Simulation summary

Q: What does r²SCAN give for Pt3CuAu2 (P-3m1, trigonal)?
A: The volume is 15.4 Å³ per atom.

Q: What does r2SCAN+rVV10 give for NaCd4SbP2 (R-3m)?
A: The volume is 24.3 Å³ per atom.

Task: estimate the r²SCAN result for Pd8P (I4/mmm, tetragonal).
Answer: volume 14.6 Å³ per atom

Q: What does r2SCAN+rVV10 give for Tl5ICl8 (I-4, tetragonal)?
A: The volume is 29.8 Å³ per atom.

Task: estimate the r²SCAN result for LaNiIrSn2 (P4/nmm, tetragonal).
Answer: volume 20.8 Å³ per atom

Task: estimate the r2SCAN+rVV10 result for Y6GeTe3S2 (C2/m, monoclinic).
Answer: volume 25.6 Å³ per atom

Task: estimate the r²SCAN result for La2PtAu3Sn4 (P-4m2, tetragonal).
Answer: volume 24.1 Å³ per atom

Q: What does r²SCAN give for LaIr2Si (I41/amd, tetragonal)?
A: The volume is 19.0 Å³ per atom.

Q: What does r²SCAN give for CeGdPt6 (P4/mmm, tetragonal)?
A: The volume is 17.6 Å³ per atom.

Q: What does r²SCAN give for LaCePd6 (P4/mmm)?
A: The volume is 18.1 Å³ per atom.

Task: estimate the r²SCAN result for Na4TlIn3O8 (R-3m, rhombohedral).
Answer: volume 12.6 Å³ per atom

Q: What does r²SCAN give for Rh4Ge3P (Pm, monoclinic)?
A: The volume is 14.8 Å³ per atom.

Task: estimate the r²SCAN result for NaLaGa4S8 (Fddd, orthorhombic).
Answer: volume 22.8 Å³ per atom

Task: estimate the r2SCAN+rVV10 result for CuInTeS (R3m, rhombohedral).
Answer: volume 25.5 Å³ per atom

Q: What does r²SCAN give for In3O2F5 (Pnma, orthorhombic)?
A: The volume is 11.7 Å³ per atom.

Task: estimate the r²SCAN result for HfRuRhZn (Pmmm).
Answer: volume 15.0 Å³ per atom